First-principles data

Al4TeSeS2 (space group P3m1) (+0.5% biaxial strain in the (0001) plane) was studied in PBE+D3(BJ), where its strain normal to the (0001) plane equals -0.282 %.
Within r2SCAN, Zr$_{2}$NbO$_{6}$ (space group P$\bar{3}$m1) ((0001) biaxial strain, ε = +1.2%) is found to have a strain normal to the (0001) plane of -1.534 %.
tetradymite-type Sb$_{2}$SeTe$_{2}$ ((0001) biaxial strain, ε = +1%) was studied in PBE+D3(BJ), where its strain normal to the (0001) plane equals -1.123 %.
Within PBE, ordered Ta$_{0.5}$Nb$_{0.5}$Co$_{2}$ (space group P$\bar{3}$m1) ((0001) biaxial strain, ε = -2%) is found to have a strain normal to the (0001) plane of 1.583 %.
CuPt-type GaAs$_{0.5}$Sb$_{0.5}$ ((0001) biaxial strain, ε = -2.25%) was studied in r2SCAN, where its strain normal to the (0001) plane equals 1.021 %.
BiSbSeTe$_{2}$ (space group R3m) ((0001) biaxial strain, ε = -0.75%) was studied in PBE+D3(BJ), where its strain normal to the (0001) plane equals 0.856 %.
Within PBEsol, AlCdY$_{3}$S$_{7}$ (space group P6$_{3}$) ((0001) biaxial strain, ε = +1.5%) is found to have a strain normal to the (0001) plane of -1.497 %.
trigonal BaSi2 (space group P-3m1) (-3% biaxial strain in the (0001) plane) was studied in PBE, where its strain normal to the (0001) plane equals 2.253 %.
Within PBE, ordered In$_{0.5}$Ga$_{0.5}$P$_{0.5}$As$_{0.5}$ (space group R3m) ((0001) biaxial strain, ε = -1%) is found to have a strain normal to the (0001) plane of 0.492 %.
Within PBE+D3(BJ), Sn$_{2}$TiS$_{3}$Se$_{3}$ (space group P3m1) ((0001) biaxial strain, ε = -0.75%) is found to have a strain normal to the (0001) plane of 0.570 %.
InBNSb (space group P3m1) (-1.2% biaxial strain in the (0001) plane) was studied in r2SCAN, where its strain normal to the (0001) plane equals 0.393 %.
Within PBE, Ni$_{10}$ZrBa (space group P6/mmm) ((0001) biaxial strain, ε = +1%) is found to have a strain normal to the (0001) plane of -0.648 %.